DFT results

When Mo2WNb (No. 225) is calculated with r2SCAN, the lattice parameter a is 6.372 angstrom.